{"compound": "Si₃₂P₄O₇₄ model of phosphosilicate glass with one phosphorus atom per eight silicon atoms", "system": "reaction P-O + NH3 → P-NH2 + H-O of one molecule with one P-O bond, at one 1.57 Å bond picked as typical, with the attacked P bonded to 4 O, and the leaving O to 1 P and 1 Si at an angle of 134° to the bond, in the product", "method": "r2SCAN+rVV10", "remark": "the glass is a bond-switching model; other bonds change too", "leaving-group distance d(P–O_lg) at the attacked P [Å]": 2.75, "P–N distance (attacked atom to the molecule's N) [Å]": 1.60, "separation between the incoming molecule's N and the transferred H [Å]": 3.52, "leaving O–transferred H separation [Å]": 0.97}